Simulation summary

ZrPd6Ag [P4/mmm] by r²SCAN => EFG Vzz (Zr) -3.19 ×10²¹ V/m², EFG asymmetry (Zr) 0.00, Zr quadrupolar coupling magnitude 13.6 MHz, highest Zr NQR frequency 4.07 MHz, EFG Vzz (Ag) 1.31 ×10²¹ V/m², EFG asymmetry (Ag) 0.00
MnNaRb2O4 [P21/m, No. 11] by r2SCAN+U => ΔHf -1.82 eV per atom
SnPt2Sc [P63/mmc, No. 194] by r²SCAN => density of states at the Fermi level with spin-orbit coupling 0.38 per eV per atom
AgPdTi [P4/nmm, No. 129] by r²SCAN (remark: metallic, and in good metals electrons carry most of the heat) => ratio of bulk to shear moduli (K/G) 3.39, compressional wave velocity 4.49 km s⁻¹, transverse speed of sound 2.07 km s⁻¹, vm 2.33 km s⁻¹, Debye temp. 274 K, minimum lattice thermal conductivity 0.75 W/mK